[r2SCAN+rVV10] Cu2 Te4 Th1 Tl2 (C2/m): magnetic moment = 0.00 μB/atom
[PBEsol] Ni7 P4 (P4̄3m): lowest plasma frequency of any direction = 4.80 eV, highest plasma frequency of any direction = 4.80 eV, root-mean-square Fermi velocity = 3.80 10⁵ m/s, resistivity times mean free path = 8.9 10⁻¹⁶ Ω m², resistivity times mean free path, along the best axis = 8.9 10⁻¹⁶ Ω m², resistivity times mean free path, along the worst axis = 8.9 10⁻¹⁶ Ω m²
[r2SCAN+rVV10] B2 K8 O8 (C2/m): volume = 17.6 Å³/atom
[r2SCAN] ZrRuSb (F-43m): phonon-limited resistivity at 300 K along the best direction in r2SCAN = 62.81 μΩ cm, ratio of the highest to the lowest resistivity by direction in r2SCAN = 1, phonon-limited resistivity at 77 K by Ziman's formula in r2SCAN = 10.64 μΩ cm, rise of the phonon-limited resistivity with temperature at 300 K in r2SCAN = 0.36 % per K, Drude lifetime of the electrons at 300 K in r2SCAN = 4.6 fs, plasma energy in r2SCAN = 4.10 eV
[r2SCAN] Cs2TlScI6 (Fm-3m): density-of-states mass of the electrons = 12.024 mₑ, electron mass in the lightest direction = 5.234 mₑ, electron mass in the heaviest direction = 5.234 mₑ, electrons' distance to the next band at their edge = 0.25 eV, density-of-states mass of the holes = 3.51 mₑ, hole mass in the lightest direction = 1.295 mₑ
[r2SCAN+U] Li3CrO2F2 (R-3m): density = 3.53 g/cm³, energy above competing phases = 2 meV/atom
[r2SCAN, for one domain at 0 K] ferroelectric lithium metatantalate (R3c): size of the longitudinal piezoelectric coefficient d along c = 7.0 pC/N
[PBEsol] Nb3 Re1 (P4/mmm): resistivity at 300 K = 5.4 μΩ cm
[r2SCAN] palladinite (palladium monoxide): density = 8.13 g/cm³, energy above competing phases = -128 meV/atom, cohesive energy = 4.06 eV/atom, states at Fermi level = 0.19 per eV per atom [experimental value: density = 8.31 g/cm³, cohesive energy = 741 kJ/mol (heats of formation)]
[r2SCAN+U] gamma-manganese(IV) oxide (C2/m): formation energy = -1.83 eV/atom [experimental value: MnO2 (phase not stated): formation enthalpy = -519.7 kJ/mol (298 K)]
[r2SCAN+rVV10] Br1 I3 Tl2 (P2₁/m): formation energy = -0.52 eV/atom
[r2SCAN] GdIrBeH2 (P63/mmc): calculated band gap = 0.00 eV